{"compound": "PtNiGe", "space_group": "Pmmn", "system": "(100) surface, 9.8 Å film", "method": "DFT-PBE", "density of states within about 0.2 eV of the Fermi level [states/eV per atom]": 0.546}
{"compound": "Co", "system": "(001) film, ~12 Å thick, outermost Co replaced by Cu", "method": "RPBE", "density of states within about 0.2 eV of the Fermi level [states/eV per atom]": 1.020, "spin polarisation near the Fermi level [%]": -70.75, "largest spin moment on one atom [μB]": 1.695}
{"compound": "ordered Ta0.25Nb0.75Ru", "system": "(010) film, ca. 12 Å thick, in the ordered crystal's own setting, outermost Nb sites occupied by W", "method": "DFT-PBEsol", "density of states within about 0.2 eV of the Fermi level [states/eV per atom]": 0.816}
{"compound": "CoNiB2(110) surface", "space_group": "Amm2", "system": "slab thickness = 6.2 Å", "method": "DFT-PBEsol", "density of states within about 0.2 eV of the Fermi level [states/eV per atom]": 0.480}
{"compound": "Cu2Sb", "system": "(001) film, ~12 Å thick, outermost Sb replaced by Sn", "method": "optB88-vdW", "density of states within about 0.2 eV of the Fermi level [states/eV per atom]": 0.355}
{"compound": "W3Ge2Si4(010) surface", "space_group": "C2/m", "system": "slab thickness = 9.2 Å", "method": "DFT-r2SCAN", "density of states within about 0.2 eV of the Fermi level [states/eV per atom]": 0.464}
{"compound": "ordered Hf0.25Zr0.75(0001) surface", "space_group": "P63/mmc", "system": "slab thickness = 7.6 Å", "method": "DFT-PBEsol", "density of states within about 0.2 eV of the Fermi level [states/eV per atom]": 1.594}
{"compound": "ordered Ta0.5Nb0.5SSe", "space_group": "C2/m", "system": "sheet, 2 ML", "method": "DFT (LDA)", "density of states within about 0.2 eV of the Fermi level [states/eV per atom]": 0.524}